First-principles data

Compound  System  Functional  Remark  Quadrupole coupling C_Q of ⁷¹Ga [MHz]
a-InGaZnO₄ model prepared by cooling at 270 K/ps  Ga atom (bonded to 4 O at 1.81 to 1.91 Å) (the higher in coupling of 2 such), defect-free, melt-quenched sample 6  r2SCAN with semicore states  such values missed their lab check; a learned potential made the glass  20.0